crystal & symmetry & method & result \\
\hline
Ag2CdGeSe4 & I-4 & the study of doping limits (r2SCAN, against HSE06's band edges) & p-type doping limit above the VBM 0.34 eV; E_C − E_F at the n-type doping limit 0.01 eV; max(n-type doping limit below CBM, p-type doping limit above VBM) 0.34 eV \\
PrAsO3 & P21/c & the study of doping limits (r2SCAN+rVV10, against HSE06's band edges) & p-type doping limit above the VBM 0.71 eV; E_C − E_F at the n-type doping limit 1.36 eV \\
KYTe2 & R-3m & the study of doping limits (r2SCAN+rVV10, against HSE06's band edges) & p-type doping limit above the VBM -0.35 eV; E_C − E_F at the n-type doping limit -0.76 eV \\
CaO3 & Aea2 & the study of doping limits (r2SCAN, against HSE06's band edges) & p-type doping limit above the VBM -0.75 eV \\